atomic F adsorbed on 4H-SiC(0001), with one OH on each top Si atom, coverage 1.02 per nm² by RPBE-D3//r2SCAN+rVV10 (remark: not checked against measurements; a self-trapped state could be lower; the gap nearly closes, so it's sensitive to the cell and method; an idealized termination) → energy of adsorption, negative when adsorption is favorable -1.79 eV, binding energy relative to ½ F2 (negative = more stable than ½ F2) -0.81 eV
rock-salt phase of Al0.67Sc0.33N containing 6.25 at.% Ca (cation basis) with a compensating N-site vacancy fraction of 2.08%, stress-free, one quasi-random Al29Sc16Ca3N47 cell by r2SCAN+rVV10 (remark: this method missed its lab check) → energy above the wurtzite phase 97.4 meV per formula unit
CH3NHCH2 adsorbed on Ni-terminated δ-Ni2Si(100) (axes b < a < c) by rev-vdW-DF2 → smallest bond length between C of the adsorbate and Ni of the surface 1.98 Å, smallest bond length between N of the adsorbate and Ni of the surface 2.01 Å, longest intra-adsorbate C-H bond length 1.11 Å, longest intra-adsorbate C-N bond length 1.49 Å, intramolecular N–H bond length of the adsorbed species 1.03 Å
gas-phase dissociative electron attachment e⁻ + MoMe(CO)3 → Mo(CO)3⁻ + CH3 by B2GP-PLYP-D3(BJ)//ωB97X-D3(BJ) (remark: not checked against measurements) → thermodynamic threshold (T = 0 K) 0.20 eV